{"formula": "gaseous CFClI2⁻", "case": "doublet, anion of: chlorofluorodiiodomethane", "xc": "ωB97X-D3(BJ)", "maximum bond angle θ(Cl-C-I) [°]": 111, "F-C-I bond angle (min.) [°]": 106, "maximum bond angle θ(F-C-I) [°]": 108, "I–C–I angle [°]": 115}